{"compound": "ordered Si0.5Ge0.5", "space_group": "R3m, #160", "system": "+0.8% biaxial strain in the (0001) plane", "method": "GGA-PBEsol", "wavenumber of the lowest-lying optical phonon at the Brillouin zone centre (negative if imaginary) [1/cm]": 84.38}
{"compound": "MoCr2TaCN3", "space_group": "P3m1, #156", "method": "SevenNet-l3i5 (machine-learned potential)", "wavenumber of the lowest-lying optical phonon at the Brillouin zone centre (negative if imaginary) [1/cm]": 36.63}
{"compound": "Pt8Al2Te", "space_group": "P4/mmm", "method": "SevenNet-0 (machine-learned potential)", "wavenumber of the lowest-lying optical phonon at the Brillouin zone centre (negative if imaginary) [1/cm]": 23.46}
{"compound": "wurtzite MgTe", "space_group": "P63mc, #186", "system": "started as Cmc21", "method": "GGA-PBE", "wavenumber of the lowest-lying optical phonon at the Brillouin zone centre (negative if imaginary) [1/cm]": 39.29, "average high-frequency dielectric constant": 5.481}
{"compound": "ordered ZnS0.5Se0.5", "space_group": "R-3m, #166", "method": "PET-MAD-S 1.6 (machine-learned potential)", "wavenumber of the lowest-lying optical phonon at the Brillouin zone centre (negative if imaginary) [1/cm]": -71.03}
{"compound": "wurtzite AlN", "space_group": "P63mc", "system": "+3.6% biaxial strain in the (0001) plane, other dimensions held", "method": "PBE+D4", "wavenumber of the lowest-lying optical phonon at the Brillouin zone centre (negative if imaginary) [1/cm]": 244.5, "average high-frequency dielectric constant": 4.650, "measured": "unstrained AlN (P63mc): electronic permittivity 4.6"}
{"compound": "RuLuB", "space_group": "P-62m, #189", "method": "PET-MAD-S 1.6 (machine-learned potential)", "wavenumber of the lowest-lying optical phonon at the Brillouin zone centre (negative if imaginary) [1/cm]": 49.99}
{"compound": "ordered CdS0.75Se0.25", "space_group": "P3m1, #156", "method": "GGA-PBE", "wavenumber of the lowest-lying optical phonon at the Brillouin zone centre (negative if imaginary) [1/cm]": 29.49}
{"compound": "InNiAu2", "space_group": "Pmmm, #47", "method": "GGA-PBE", "wavenumber of the lowest-lying optical phonon at the Brillouin zone centre (negative if imaginary) [1/cm]": 60.66}
{"compound": "ReW3S6Se2", "space_group": "P3m1, #156", "method": "GFN1-xTB (tight binding)", "remark": "doubtful: it relaxed to a cell whose proportions differ from the given one's by over 8%", "wavenumber of the lowest-lying optical phonon at the Brillouin zone centre (negative if imaginary) [1/cm]": 13.63}
{"compound": "TaScC2", "space_group": "P63/mmc, #194", "method": "PET-MAD-S 1.6 (machine-learned potential)", "wavenumber of the lowest-lying optical phonon at the Brillouin zone centre (negative if imaginary) [1/cm]": 93.99}
{"compound": "LuNaS2", "space_group": "R-3m, #166", "system": "+3.6% shear strain between [1-100] and [11-20]", "method": "r²SCAN", "wavenumber of the lowest-lying optical phonon at the Brillouin zone centre (negative if imaginary) [1/cm]": 116.9}
{"compound": "MoO3", "space_group": "Pm-3m, #221", "system": "on the lattice of ReO3", "method": "GGA-PBE", "wavenumber of the lowest-lying optical phonon at the Brillouin zone centre (negative if imaginary) [1/cm]": -372.6}
{"compound": "Sn2Si3", "space_group": "R-3m", "method": "PET-OMat-S (machine-learned potential)", "wavenumber of the lowest-lying optical phonon at the Brillouin zone centre (negative if imaginary) [1/cm]": 26.49}
{"compound": "cuprite (Cu2O)", "system": "+1.5% shear strain between [001] and [110]", "method": "GGA-PBE", "wavenumber of the lowest-lying optical phonon at the Brillouin zone centre (negative if imaginary) [1/cm]": 69.03}
{"compound": "ordered AlSb0.75As0.25", "space_group": "P-43m, #215", "method": "PET-MAD-S 1.6 (machine-learned potential)", "wavenumber of the lowest-lying optical phonon at the Brillouin zone centre (negative if imaginary) [1/cm]": 64.47}
{"compound": "Pt3S2Se4", "space_group": "C2/m, #12", "system": "-0.8% biaxial strain in the (001) plane", "method": "PET-MAD-S 1.6+D3(BJ) (machine-learned potential)", "remark": "doubtful: it relaxed to a cell whose proportions differ from the given one's by over 8%", "wavenumber of the lowest-lying optical phonon at the Brillouin zone centre (negative if imaginary) [1/cm]": 88.17}
{"compound": "GaAl2As3", "space_group": "I-4m2", "system": "+2% uniaxial strain along [001], other dimensions held", "method": "GGA-PBEsol", "wavenumber of the lowest-lying optical phonon at the Brillouin zone centre (negative if imaginary) [1/cm]": 78.97}
{"compound": "Ga3InAl2As6", "space_group": "P31m, #157", "method": "MACE-MPA-0 (machine-learned potential)", "wavenumber of the lowest-lying optical phonon at the Brillouin zone centre (negative if imaginary) [1/cm]": 58.85}
{"compound": "Mg2CdCaTe4", "space_group": "Cm", "method": "GGA-PBEsol", "wavenumber of the lowest-lying optical phonon at the Brillouin zone centre (negative if imaginary) [1/cm]": 17.66}
{"compound": "BiAgAsI", "space_group": "R3m, #160", "system": "on the lattice of AgBiPI", "method": "PBE+D3(BJ)", "wavenumber of the lowest-lying optical phonon at the Brillouin zone centre (negative if imaginary) [1/cm]": 64.93}
{"compound": "Li2CuAs", "space_group": "Fm-3m", "method": "SevenNet-0 (machine-learned potential)", "wavenumber of the lowest-lying optical phonon at the Brillouin zone centre (negative if imaginary) [1/cm]": 30.43}
{"compound": "KSr2AsBr2", "space_group": "P-6m2", "method": "PET-MAD-S 1.6 (machine-learned potential)", "wavenumber of the lowest-lying optical phonon at the Brillouin zone centre (negative if imaginary) [1/cm]": 51.86}
{"compound": "NaAgTe", "space_group": "P4/nmm", "method": "LDA", "wavenumber of the lowest-lying optical phonon at the Brillouin zone centre (negative if imaginary) [1/cm]": 40.09}